Simulation summary

crystal  space group  functional  E_form [eV atom⁻¹]
orthorhombic Al2Ag4Si3O10  Pmm2  DFT-r2SCAN  -2.21
C14 Os2Ce  -  DFT-r2SCAN  -0.24